Computed values

the reaction MoH2Cp2* → MoH2(Cp)* + (Cp)* on Mo(110) precovered with 11.4 O per nm² (1.75 nm² cell) was studied in harmonic transition-state theory on RPBE//rev-vdW-DF2 (remark: the layer has a lower arrangement that the search missed; the barrier may be far too high, as the path may not begin at the reactant's lowest pose; may be too fast, as any rise to the separated fragments isn't counted), where its base-10 logarithm of the reaction probability per incident gas molecule at 300 °C, if not blocked by the layer equals -29.7.
NH3* → NH2* + H* on Cp-precovered Ru(0001) (1.3 Cp/nm²) (1.59 nm² cell) was studied in harmonic transition-state theory on rev-vdW-DF2 (remark: this method missed its lab check on clean surfaces' barriers; any barrier to entering the layer is left out), where its base-10 logarithm of the reaction probability per incident gas molecule at 300 °C, if not blocked by the layer equals -2.8.